DFT-PBEsol gives SmLaRh2Ni2 (Imm2, orthorhombic) a net spin moment of 0.92 μB/atom.

vdW-DF-cx predicts that Heusler MoCo2Si (Fm-3m, cubic) has a net spin moment of 0.36 μB/atom.

DFT-PBE predicts that cobalt(II) selenide (CoSe) (Cmcm, orthorhombic) ((001) plane strained biaxially by -1%) has a net spin moment of 0.00 μB/atom.

r2SCAN+rVV10 predicts that RhCo2Ni (Pmm2, orthorhombic) has a net spin moment of 1.37 μB/atom.

DFT-PBE predicts that FeNi2ZnAl2 (Pm) (+2% uniaxial strain along [001]) has a net spin moment of 0.07 μB/atom.

DFT (LDA) predicts that VSiO4 (I4_1md, tetragonal) has a net spin moment of 0.17 μB/atom.

DFT-PBE gives PtCuCo (F-43m, cubic) a net spin moment of 0.76 μB/atom.

DFT-PBE gives MgCr2Se4 (Fd-3m, cubic) a net spin moment of 0.86 μB/atom.

DFT-PBE predicts that IrCo2Pt (C2/m, monoclinic) ((001) plane strained biaxially by -1%) has a net spin moment of 1.05 μB/atom.

DFT-PBEsol predicts that yttrium orthoferrite (YFeO3) (P6_3/mmc, hexagonal) ((0001)-layered antiferromagnetic order) has a net spin moment of 0.00 μB/atom.

WC predicts that NiFe (Pm-3m, cubic) has a net spin moment of 1.70 μB/atom. Experiment gives Fe0.5Ni0.5 (alloy, Fm-3m) a saturation moment per atom of 1.56 μB (single crystal, 300 K, disordered, volume magnetization).

DFT-PBE predicts that VRuSi (Ima2, orthorhombic) has a net spin moment of 0.23 μB/atom.

RPBE predicts that RuCo (R-3m) (remark: not the ground state) has a net spin moment of 0.53 μB/atom.

DFT (LDA) predicts that FeCoGe2 (P2_1, monoclinic) has a net spin moment of 0.26 μB/atom.

PBE+U gives CsCoHfO4 (Imm2, orthorhombic) a net spin moment of 0.00 μB/atom.

HSEsol gives Ge2VBiS5 (P3m1) (at 1.5 GPa) a net spin moment of 0.22 μB/atom.